First-principles data

Formula, Symmetry, System, Functional, Result
Hf5BN4, I4/m, pressure: 6 GPa, WC, DOS within ~0.2 eV of EF 0.251 states/eV per atom
Pd7Al, Fm-3m, constrained to the Ag7Al lattice, AM05, DOS within ~0.2 eV of EF 1.545 states/eV per atom
YIr4In, F-43m, constrained to the YNi4In lattice, vdW-DF-cx, DOS within ~0.2 eV of EF 0.743 states/eV per atom
CaRh2O6, P-31m, -, DFT (PBEsol), DOS within ~0.2 eV of EF 0.820 states/eV per atom; electron spin polarization in an energy window around EF 38.49 %; Voigt–Reuss–Hill shear modulus 42.36 GPa; aggregate Young's modulus Y (VRH) 111.5 GPa; single-crystal elastic constant C11 223.6 GPa; single-crystal elastic constant C12 128.5 GPa
CaGa3, Pm-3m, -, DFT (PBEsol), DOS within ~0.2 eV of EF 0.383 states/eV per atom; average vF 9.838 10⁵ m/s; Voigt–Reuss–Hill shear modulus 37.78 GPa; aggregate Young's modulus Y (VRH) 91.06 GPa; single-crystal elastic constant C11 95.24 GPa; single-crystal elastic constant C12 29.55 GPa
Zr6Zn2P, P-62m, -, HSE06 hybrid DFT, DOS within ~0.2 eV of EF 0.764 states/eV per atom
Sr2CuO3, Immm, "ε_[001] = -1%, uniaxial", DFT (PBEsol), DOS within ~0.2 eV of EF 0.113 states/eV per atom; energy relative to the unstrained structure 0.853 meV per atom; tension-positive uniaxial stress -1.955 GPa
V2MoTe6, C2/m, "-2.25% uniaxial deformation along [010], cell otherwise fixed", r2SCAN meta-GGA, DOS within ~0.2 eV of EF 0.376 states/eV per atom
ordered Hf0.75Zr0.25N, Pmm2, -, OFR2, DOS within ~0.2 eV of EF 0.268 states/eV per atom
TaO, R-3m, pressure: 8 GPa, HSE06 hybrid DFT, DOS within ~0.2 eV of EF 0.351 states/eV per atom; average vF 9.536 10⁵ m/s
Mo2C, Pnnm, -, HSE06 hybrid DFT, DOS within ~0.2 eV of EF 0.464 states/eV per atom
Lu2IrNi3, R-3m, -, vdW-DF-cx, DOS within ~0.2 eV of EF 0.925 states/eV per atom
TiGeSi, P4/mmm, -, vdW-DF2, DOS within ~0.2 eV of EF 1.001 states/eV per atom
Re2GaC, P63/mmc, -, DFT (PBEsol), DOS within ~0.2 eV of EF 0.803 states/eV per atom
LiGaTe2, P3m1, on the lattice of LiAlTe2, DFT (PBEsol), DOS within ~0.2 eV of EF 0.251 states/eV per atom; average vF 4.017 10⁵ m/s
Y2Rh3Si, R-3m, -, r2SCAN meta-GGA, DOS within ~0.2 eV of EF 0.481 states/eV per atom; ħω_p (directional average) 4.444 eV; free-carrier plasma energy in the ab plane 3.570 eV; intraband plasma energy for polarisation parallel to the c axis 5.811 eV; mean ρ0 × λ over crystal directions 13.36 10⁻¹⁶ Ω m²; ρ0λ within the basal plane 19.36 10⁻¹⁶ Ω m²
CaScCu2Ge2, P-3m1, -, HSE12, DOS within ~0.2 eV of EF 0.307 states/eV per atom
SrCuPb, I41md, -, AM05, DOS within ~0.2 eV of EF 0.515 states/eV per atom
CoMgSb, F-43m, -, MS2, DOS within ~0.2 eV of EF 0.847 states/eV per atom; average vF 4.696 10⁵ m/s
CoSi, Immm, "+3.38% shear, axes [010] and [001]", WC, DOS within ~0.2 eV of EF 0.550 states/eV per atom; average vF 3.036 10⁵ m/s
PdCu, C2/m, -, r2SCAN meta-GGA, DOS within ~0.2 eV of EF 0.455 states/eV per atom; average vF 4.944 10⁵ m/s
zinc-blende CoN, -, "-4.5% uniaxial deformation along [110], cell otherwise fixed", DFT-LDA, DOS within ~0.2 eV of EF 0.652 states/eV per atom; average vF 5.239 10⁵ m/s; energy relative to the unstrained structure 23.26 meV per atom; tension-positive uniaxial stress -18.92 GPa
SrPd2Ga3, P6/mmm, -, r2SCAN meta-GGA, DOS within ~0.2 eV of EF 0.516 states/eV per atom; ħω_p (directional average) 5.682 eV; free-carrier plasma energy in the ab plane 5.788 eV; mean ρ0 × λ over crystal directions 11.46 10⁻¹⁶ Ω m²; ρ0λ within the basal plane 10.82 10⁻¹⁶ Ω m²; ρλ product along [001] 12.98 10⁻¹⁶ Ω m²
RuPtCuAl, Pmmm, -, OFR2, DOS within ~0.2 eV of EF 0.765 states/eV per atom; average vF 3.119 10⁵ m/s
Sc2P, P4/nmm, -, r²SCAN+rVV10, DOS within ~0.2 eV of EF 0.710 states/eV per atom
SrYAl4, F-43m, under biaxial strain of +0.5% in the (110) plane, DFT (PBEsol), DOS within ~0.2 eV of EF 0.575 states/eV per atom; energy relative to the unstrained structure 0.490 meV per atom; average in-plane stress (tensile positive) 0.714 GPa
ordered Ba0.5Sr0.5Zn2InGa, Amm2, constrained to the BaSrMg4In2Ga2 lattice, r2SCAN meta-GGA, DOS within ~0.2 eV of EF 0.314 states/eV per atom
YHfNi, P4/nmm, -, r²SCAN+rVV10, DOS within ~0.2 eV of EF 0.929 states/eV per atom
ordered NbAs0.25P0.75, C2, under biaxial strain of -1.5% in the (001) plane, HSE06 hybrid DFT, DOS within ~0.2 eV of EF 0.075 states/eV per atom; energy relative to the unstrained structure 10.79 meV per atom; average in-plane stress (tensile positive) -7.466 GPa
Ga2Sb, P63/mmc, "+2.4% uniaxial deformation along [0001], cell otherwise fixed", MVS, DOS within ~0.2 eV of EF 0.347 states/eV per atom
SmOsGe3, I4mm, -, HSE06 hybrid DFT, DOS within ~0.2 eV of EF 0.369 states/eV per atom; electron spin polarization in an energy window around EF 11.13 %; largest local magnetic moment (spin contribution) 5.493 μ_B
NiPd, R-3m, on the lattice of NiCu, DFT (PBEsol), DOS within ~0.2 eV of EF 1.427 states/eV per atom; average vF 3.077 10⁵ m/s; electron spin polarization in an energy window around EF -58.66 %; largest local magnetic moment (spin contribution) 0.737 μ_B